First-principles data

Nb12InSb3 [Pmmm], neutral Nb vacancy (site 3 of 5), 32-atom cell, from the pure elements / PET-OMAD-S (machine-learned potential) / formation energy 2.15 eV
triclinic In$_4$AsSb$_3$ [P$\bar{1}$], Sb$_{As}^{0}$ center, 32-atom supercell, referenced to the pure elements / DFT-LDA (remark: doubtful: it includes the strain energy of another functional's geometry) / formation energy 0.08 eV